[r2SCAN] Cs2CoRhS4 in Imm2 (remark: doubtful: the cell and its end members may not have kept one structure): mixing energy relative to CsCoS2 and CsRhS2 in the Immm structure = 16.51 meV per atom